DFT results

HSE06 predicts that nickel on the aluminum site (NiAl) in ordered AlSb0.125As0.875 (space group F-43m, cubic) (ordered alloy, 16e, local environment 3As+1Sb, average bond 2.49 Å) (remark: this method missed its lab check on levels) has a FWHM at 300 K of the luminescence from electron capture by a centre of charge 0 of 0.22 eV.

DD-RSH-CAM gives Ag on Zn's site in MgZn7Se8 (space group F-43m) (an ordered alloy, on the 4b site with 4 Se neighbours at a mean 2.47 Å) (remark: this method missed its lab check on levels) a FWHM at 300 K of the luminescence from electron capture by a centre of charge 0 of 0.24 eV.

HSE06 predicts that arsenic on the selenium site (AsSe) in ordered GeSe0.25S0.75 (space group P-1, triclinic) (chemically ordered alloy) (remark: not checked against measurements) has a FWHM at 300 K of the luminescence from electron capture by a centre of charge 0 of 0.28 eV.

HSE06 predicts that platinum on the boron site (PtB) in zinc-blende BP (space group F-43m, cubic) has a FWHM at 300 K of the luminescence from electron capture by a centre of charge +1 of 0.22 eV.

HSE06 gives molybdenum on the gallium site (MoGa) in ordered Ga0.875Al0.125As (space group F-43m, cubic) (alloy with ordered site occupancy, 4a crystallographic site with 4 adjacent arsenic atoms, 2.46 Å away on average) an emission bandwidth at 300 K for hole capture by a center of charge 0 of 0.23 eV.

HSE06 predicts that interstitial Ta in Mg3CdTe4 (space group P-43m) (an ordered alloy) (remark: a lower state may be missing; this method missed its lab check on levels) has an emission bandwidth at 300 K for hole capture by a center of charge +1 of 0.35 eV.

HSE06 predicts that niobium on the yttrium site (NbY) in YAG (Y3Al5O12) (space group Ia-3d, cubic) has a FWHM at 300 K of the luminescence from electron capture by a centre of charge +2 of 0.72 eV.

DD-RSH-CAM predicts that lead on the zinc site (PbZn) in ZnSe has a FWHM at 300 K of the luminescence from electron capture by a centre of charge +1 of 0.33 eV.